Calculated properties

crystal; case; functional; remark; result
SiH(CH3)3_ads → SiH(CH3)2_ads + CH3_ads on the Ru(0001) slab (areal density of preadsorbed CH3 = 5.9 nm⁻²); 1.02 nm² cell; harmonic transition-state theory on RPBE//rev-vdW-DF2; "any barrier to entering the layer is left out; only an estimate, as no saddle converged; may be too fast, as any rise to the separated fragments isn't counted"; log10 of the reaction probability per collision from the gas (300 °C, if the layer doesn't block it) -20.8
the aqueous cleavage of the B-N bond of B(NH2)2-NHB(NH2)2 (a cluster model of boron nitride) by OH⁻; 3 further explicit waters, etchant at 1 mol/L, associative path; r²SCAN-D4/SMD//B3LYP-D4; this method missed its lab check; Gibbs energy of the product complex relative to the separated reactants (25 °C) -8.5 kJ/mol
silanol-terminated SiO2(101) in the α-cristobalite structure, αOH = 4.9 OH/nm² (single silanols only); "reaction O-WF5* + H2 → O-WHF4* + HF (co-reactant's ligand exchange; following O-H* + WF6 → O-WF5* + HF; the grafted W is bonded to one O of the surface), 1.63 nm² cell"; r²SCAN+rVV10; -; "zero-point correction to the activation barrier (from the adsorbed state) 0.09 eV; zero-point correction to the transition-state energy (relative to the separated reactants) 0.14 eV; zero-point correction to the adsorption energy before reaction 0.06 eV; zero-point correction to the reaction energy (from the separated reactants to the separated products) 0.15 eV"
gas-phase reaction of Pt(CH2CHCH2)2 with SiHCl3 giving the oxidative-addition product PtH(CH2CHCH2)2(SiCl3); -; ωB97X-D3(BJ); -; "reaction entropy at 298 K and 1 bar -166.7 J/(mol K); zero-point contribution to the reaction enthalpy 5.1 kJ/mol"